MnCoSn (Cmcm)
functional: DFT (r2SCAN)
volume: 15 Å³ per atom